DFT results

We ran HSE06 hybrid DFT on In on Hf's site next to interstitial Cu in monoclinic HfO2 (P21/c) (remark: the host may rearrange around In_Hf–Cu_i(-3); some electrons of In_Hf–Cu_i(-3) may be the host's own; a lower state of In_Hf–Cu_i(-3) may be missing) and found that its pairing energy for Fermi level at the conduction band minimum (energy released on pairing) is 0.49 eV.